{"formula": "LaCu₂", "sg": "P6/mmm", "case": "pressurized to 1 GPa", "xc": "PBE", "remark": "without LO-TO splitting", "maximum zone-center phonon frequency (no LO-TO splitting) [cm⁻¹]": 182}
{"formula": "Y₂ScAlO₆", "sg": "P6̄m2", "xc": "SevenNet-0 (machine-learned potential)", "volume [A^3/atom]": 13.0}
{"formula": "ZrTi₂W₃N₆", "sg": "P3m1", "xc": "PET-OMAD-S (machine-learned potential)", "remark": "without LO-TO splitting", "maximum zone-center phonon frequency (no LO-TO splitting) [cm⁻¹]": 914}
{"formula": "AuFeV₂O₇", "sg": "C2", "case": "+1% (001) biaxial strain", "xc": "PBE", "unit cell dimension a [angstrom]": 7.342, "unit-cell edge length b [angstrom]": 8.335, "lattice parameter c [angstrom]": 5.064, "crystal density [g/cm3]": 5.222, "mean NN distance [angstrom]": 1.785, "shortest V–X distance (X in the first shell) [angstrom]": 1.683}